Computed values

rev-vdW-DF2 run on the reaction Rh(CH2CHCH2)3* → Rh(CH2CHCH2)2(CH2CHCH)* + H* on Rh(211) precovered with 7.9 O per nm², 1.78 nm² cell finished: d_TS(C-H), breaking bond = 1.48 Å, ν‡ (magnitude of the imaginary frequency, fixed slab) = 730 cm-1, transition-state net Bader charge of the adsorbate = 0.28 e, zero-point energy contribution to the forward activation barrier = -0.16 eV
rev-vdW-DF2 run on the reaction CH3CH2I* → CH3CHI* + H* on Ir(111) precovered with 3.1 acac per nm², 1.61 nm² cell, acac: acetylacetonate (remark: the layer has a lower arrangement that the search missed; the layer rearranges into a higher form than its reference, and a lower one may exist; the search may have missed a lower arrangement of the layer) finished: d_TS(C-H), breaking bond = 1.32 Å, ν‡ (magnitude of the imaginary frequency, fixed slab) = 443 cm-1, transition-state net Bader charge of the adsorbate = 0.16 e, zero-point energy contribution to the forward activation barrier = -0.15 eV
rev-vdW-DF2 run on Ru(acac)2(CO)2* → Ru(CH3C(O)CHC(CH2)O)(acac)(CO)2* + H* on Ru(0001)/CO (5.7 CO per nm²), 1.59 nm² cell, acac: acetylacetonate finished: d_TS(C-H), breaking bond = 1.45 Å, ν‡ (magnitude of the imaginary frequency, fixed slab) = 812 cm-1, transition-state net Bader charge of the adsorbate = -0.58 e